Hf on Si's site near the interface of monoclinic HfO2(001) on amorphous SiO2, 0.9 Å into the amorphous SiO2 from interface 2, at a site bonded to 4 O | HSE06 hybrid DFT (remark: one site in one model) | total spin magnetization in charge state -2: 0.00 μB | shortest bond distance from the Hf atom, to a neighbouring O, charge state -2: 1.984 Å | atomic charge of Hf in the intrinsic atomic orbital basis, charge state -2: 1.10 e
an O vacancy near the interface of amorphous ZrO2 on amorphous SiO2, 1.3 Å into the amorphous ZrO2 from interface 2, at a site bonded to 3 Zr | HSE06 hybrid DFT (remark: one site in one model; the defect moves or rebonds away from this site) | total spin magnetization in charge state +2: 0.00 μB | shortest Zr–Zr internuclear distance across the vacancy with defect charge q = +2: 3.16 Å
an O vacancy near the interface of amorphous HfO2 on amorphous In2O3, 3.7 Å into the amorphous In2O3 from interface 1, at a site bonded to 3 In | HSE06 hybrid DFT (remark: one site in one model) | total spin magnetization in charge state +2: 0.00 μB | shortest In–In internuclear distance across the vacancy with defect charge q = +2: 4.17 Å
O-vacancy defect near the interface of an amorphous La₂O₃ film on amorphous HfO₂, 2.3 Å into the amorphous HfO2 from interface 1, at a site bonded to 3 Hf | HSE06 hybrid DFT (remark: one site in one model) | total spin magnetization in charge state +2: 0.00 μB | shortest Hf–Hf internuclear distance across the vacancy with defect charge q = +2: 3.55 Å
a Si dangling bond (backed by two C and one N) with added O near the interface of nitrided SiO2 on 4H-SiC(11-20), 0.7 Å into the 4H-SiC from interface 2 | HSE06 hybrid DFT (remark: one site in one model) | total spin magnetization in charge state -1: 0.00 μB | shortest bond distance from the O atom, to a neighbouring Si, charge state -1: 1.537 Å | atomic charge of O in the intrinsic atomic orbital basis, charge state -1: -1.01 e
O substituted for the threefold N of a dangling bond backed by two Si and one Ga, near the interface of Si₃N₄ with the polar faces of GaN, 1.4 Å into the amorphous Si3N4 from interface 1, the Ga face, (0001), of GaN against Si3N4 | HSE06 hybrid DFT (remark: one site in one model; the defect moves or rebonds away from this site) | total spin magnetization in charge state +1: 1 μB | shortest bond distance from the O atom, to a neighbouring Si, charge state +1: 1.610 Å | atomic charge of O in the intrinsic atomic orbital basis, charge state +1: -0.87 e | maximum on-site spin moment from Hirshfeld partitioning, on N, charge state +1: 0.66 μB
O vacancy near the interface of orthorhombic HfO₂(100) on amorphous Al₂O₃, 5.1 Å into the amorphous Al2O3 from interface 2, at a site bonded to 3 Al | HSE06 hybrid DFT (remark: one site in one model) | total spin magnetization in charge state +1: 1 μB | shortest Al–Al internuclear distance across the vacancy with defect charge q = +1: 3.20 Å | maximum on-site spin moment from Hirshfeld partitioning, on Al, charge state +1: 0.45 μB
Si vacancy near the interface of nitrided SiO2 on Si(110), 8.4 Å into the Si from interface 1, at a site bonded to 4 Si | HSE06 hybrid DFT (remark: one site in one model) | total spin magnetization in charge state -1: 1 μB | shortest Si–Si internuclear distance across the vacancy with defect charge q = -1: 2.72 Å | maximum on-site spin moment from Hirshfeld partitioning, on Si, charge state -1: 0.24 μB
O dangling bond (backed by two Al) with Cl in place of the O near the interface of amorphous Al2O3 on monolayer WSe2, 1.3 Å into the amorphous Al2O3 from interface 1 | HSE06+D3(BJ) (remark: one site in one model) | total spin magnetization in charge state 0: 0.00 μB | shortest bond distance from the Cl atom, to a neighbouring Al, charge state 0: 2.258 Å | atomic charge of Cl in the intrinsic atomic orbital basis, charge state 0: -0.22 e
interstitial H near the interface of SiO2 on relaxed Si0.75Ge0.25(001), 8.6 Å into the Si0.75Ge0.25 from interface 1, bonded to 2 Si at charge +1, bonded to 1 Si at charge -1 | HSE06 hybrid DFT (remark: one site in one model) | total spin magnetization in charge state +1: 0.00 μB | shortest bond distance from the H atom, to a neighbouring Si, charge state +1: 1.593 Å | atomic charge of H in the intrinsic atomic orbital basis, charge state +1: -0.14 e
Al vacancy near the interface of Si₃N₄ on the polar faces of Al₀.₂₅Ga₀.₇₅N, 1.4 Å into the Al0.25Ga0.75N from interface 2, the N face, (000-1), of Al0.25Ga0.75N against Si3N4, at a site bonded to 4 N | HSE06 hybrid DFT (remark: one site in one model; a broken-symmetry spin state) | total spin magnetization in charge state 0: 1 μB | shortest N–N internuclear distance across the vacancy with defect charge q = 0: 1.26 Å | maximum on-site spin moment from Hirshfeld partitioning, on N, charge state 0: 0.88 μB
nitrogen on the oxygen site with added hydrogen near the interface of a-SiO₂ on a-InGaZnO₄, 1.1 Å into the amorphous InGaZnO4 from interface 2 | HSE06 hybrid DFT (remark: one site in one model; the passivant doesn't stay bonded at the defect) | total spin magnetization in charge state +2: 0.00 μB
NO on P's site in free-standing monolayer phosphorene | HSE06 hybrid DFT (remark: such sites, shapes and spins missed their lab check) | net spin polarization N_↑ − N_↓ in the 0 charge state: 0.0 μB | net spin polarization N_↑ − N_↓ in the -1 charge state: 1 μB
Si_3≡Si• with added OH near the interface of HfSiO₄ on Si(001), 0.6 Å into the Si from interface 2, the lower (001) face of Si against HfSiO4 | HSE06 hybrid DFT (remark: one site in one model; its depth differs with its charge) | total spin magnetization in charge state 0: 0.00 μB
interstitial O near the interface of orthorhombic Hf0.5Zr0.5O2(100) on amorphous Al2O3, 4.7 Å into the orthorhombic Hf0.5Zr0.5O2 from interface 2, bonded to 1 Hf + 2 Zr at charge 0, bonded to 2 Hf + 2 Zr at charge -2 | HSE06 hybrid DFT (remark: one site in one model; the defect moves or rebonds away from this site) | total spin magnetization in charge state 0: 0.00 μB | shortest bond distance from the O atom, to a neighbouring Zr, charge state 0: 2.027 Å | atomic charge of O in the intrinsic atomic orbital basis, charge state 0: -0.79 e
a Si dangling bond (backed by one Ge, one O and one Si) with added H near the interface of SiO2 on Si0.5Ge0.5(001) strained to Si, 0.7 Å into the Si0.5Ge0.5 from interface 2 | HSE06 hybrid DFT (remark: one site in one model) | total spin magnetization in charge state 0: 0.00 μB
O vacancy close to the GaN(0001)/Al₂SiO₅ interface, 4.0 Å into the amorphous Al2SiO5 from interface 1, the Ga face, (0001), of GaN against Al2SiO5, at a site bonded to 2 Al + 1 Si | HSE06 hybrid DFT (remark: one site in one model) | total spin magnetization in charge state +1: 1 μB | shortest Al–Al internuclear distance across the vacancy with defect charge q = +1: 3.32 Å | maximum on-site spin moment from Hirshfeld partitioning, on Al, charge state +1: 0.57 μB
O vacancy with added S near the amorphous HfO₂/amorphous InGaZnO₄ interface, 0.0 Å into the amorphous HfO2 from interface 1 | HSE06 hybrid DFT (remark: one site in one model) | total spin magnetization in charge state +4: 0.00 μB | shortest bond distance from the S atom, to a neighbouring O, charge state +4: 1.551 Å | atomic charge of S in the intrinsic atomic orbital basis, charge state +4: 1.03 e
O vacancy near the interface of ZrO₂/SiO₂ on Si(001), 2.8 Å into the amorphous ZrO2 from interface 3, the second interface of SiO2 with ZrO2, at a site bonded to 4 Zr | HSE06 hybrid DFT (remark: one site in one model) | total spin magnetization in charge state 0: 0.00 μB | shortest Zr–Zr internuclear distance across the vacancy with defect charge q = 0: 3.26 Å
interstitial O near the interface of amorphous HfO2 on amorphous In3GaZn2O8, 1.4 Å into the amorphous HfO2 from interface 2, bonded to 2 Hf + 1 O at charge 0, bonded to 2 Hf + 1 Zn at charge -2 | HSE06 hybrid DFT (remark: one site in one model) | total spin magnetization in charge state 0: 0.00 μB | d_min of the O atom (bond to O, q = 0): 1.434 Å | atomic charge of O in the intrinsic atomic orbital basis, charge state 0: -0.39 e
near-interface V_Ga-H defect in an Al₂O₃/GaN(0001) stack, 0.8 Å into the GaN from interface 1, the Ga face, (0001), of GaN against Al2O3 | HSE06 hybrid DFT (remark: one site in one model) | total spin magnetization in charge state +1: 1 μB | shortest bond distance from the H atom, to a neighbouring N, charge state +1: 1.045 Å | atomic charge of H in the intrinsic atomic orbital basis, charge state +1: 0.29 e | maximum on-site spin moment from Hirshfeld partitioning, on N, charge state +1: 0.68 μB
a Ga dangling bond (backed by three N) with added NH2 near the interface of HfO2 on GaN(0001), 0.7 Å into the GaN from interface 1, the Ga face, (0001), of GaN against HfO2 | HSE06 hybrid DFT (remark: one site in one model; the passivant also bonds to other atoms; its depth differs with its charge) | total spin magnetization in charge state +2: 0.00 μB
single N atom on free-standing graphene with a six-atom, one-ring hole whose 6 edge atoms are each terminated by one H, where it lands | RPBE-D3(0) on r2SCAN+rVV10 geometries (remark: bonds of the sheet break open) | magnetic moment from the integrated net spin density: 1 μB
Cs_ad on free-standing ML h-BN | HSE06 hybrid DFT (remark: such sites, shapes and spins missed their lab check) | net spin polarization N_↑ − N_↓ in the +1 charge state: 0.0 μB | d_min(Cs–N) in charge state +1: 3.43 Å | Bader charge of Cs for the defect in charge state +1: 0.95 e | net spin polarization N_↑ − N_↓ in the 0 charge state: 1 μB